Simulation summary

TiVW2N4 [Pmm2]
functional: PBEsol
minimum optical phonon frequency ω_min at the Γ point (imaginary modes negative): 122.2 cm-1
total EPC strength λ: 0.430
electronic MFP λe (T = 300 K): 6.332 nm

LiBaBi [P-6m2]
functional: PBEsol
minimum optical phonon frequency ω_min at the Γ point (imaginary modes negative): 62.39 cm-1
lattice thermal conductivity at 300 K, averaged over x, y and z: 3.027 W m⁻¹ K⁻¹
lattice contribution to the thermal conductivity normal to the c axis at 300 K: 3.372 W m⁻¹ K⁻¹
Tr(κL)/3 at 300 K with zero isotopic mass variance: 3.090 W m⁻¹ K⁻¹

ordered In0.5Al0.5P [Pmn2_1]
functional: PBEsol
minimum optical phonon frequency ω_min at the Γ point (imaginary modes negative): 53.11 cm-1
lattice thermal conductivity at 300 K, averaged over x, y and z: 26.89 W m⁻¹ K⁻¹
Tr(κL)/3 at 300 K with zero isotopic mass variance: 26.96 W m⁻¹ K⁻¹

MoVSSe3 [P3m1], lattice fixed to that of NbMoSSe3
functional: r2SCAN+D3(BJ)
minimum optical phonon frequency ω_min at the Γ point (imaginary modes negative): 23.71 cm-1

ZnNiNa2O4 [P2/m], uniaxial [100] strain of -1.2%
functional: PET-MAD-S 1.6 (machine-learned potential)
minimum optical phonon frequency ω_min at the Γ point (imaginary modes negative): 154.4 cm-1

Hg2Ag2LaMg [P-3m1]
functional: HISS
minimum optical phonon frequency ω_min at the Γ point (imaginary modes negative): 33.81 cm-1

Ti2Zr2GeSi [P4mm], (001) in-plane biaxial strain of +2%, no out-of-plane cell relaxation
functional: HSE06
minimum optical phonon frequency ω_min at the Γ point (imaginary modes negative): 126.8 cm-1

dichromium nitride (Cr2N) [P6_3/mmc]
functional: HSE06
minimum optical phonon frequency ω_min at the Γ point (imaginary modes negative): -168.7 cm-1